First-principles data

Crystal & System & Method & Remark & Energy of dissociation at 0 K [eV] \\
\hline
dissociation of MoOClI⁻ into MoClI and O⁻ in the gas phase & - & ωB97M-V//ωB97X-D3(BJ) & not checked against measurements; unsure, as CCSD(T) disagrees & 7.36 \\
removal of one neutral hydrogen atom from gaseous InH$_3$(CO)⁻ to leave InH$_2$(CO)⁻ & - & ωB97M-V//ωB97X-D3(BJ) & not checked against measurements & 2.27 \\
fragmentation of gaseous TaF$_4$Cl⁺ to TaF$_3$Cl⁺ and a neutral F atom & - & ωB97M-V//ωB97X-D3(BJ) & not checked against measurements & 2.07 \\
SCl$_3$⁺ → Cl⁺ + SCl$_2$ in the gas phase & - & ωB97M-V//ωB97X-D3(BJ) & not checked against measurements & 5.79 \\
gas-phase dissociation SeO2(OH)2⁻ → SeO(OH)2⁻ (as loosely held pieces) + O & - & ωB97M-V//ωB97X-D3(BJ) & not checked against measurements & 2.36 \\
gas-phase dissociation PhPO3H2⁻ → Ph⁻ + PO(OH)2 & parent molecule: phenylphosphonic acid & ωB97M-V//ωB97X-D3(BJ) & not checked against measurements; the ion is at best metastable & 3.21 \\
dissociation of TaOCl$_3$⁻ into TaCl$_3$ and O⁻ in the gas phase & - & ωB97M-V//ωB97X-D3(BJ) & not checked against measurements; a ground state's spin is unsure; spin-contaminated & 8.12 \\
gas-phase dissociation ZrCl3(NMe2)⁺ → ZrCl3 + NMe2⁺ & - & ωB97M-V//ωB97X-D3(BJ) & not checked against measurements; a structure keeps a stray imaginary mode; a ground state's spin is unsure; the ion is taken intact, though it has a lower isomer & 4.09 \\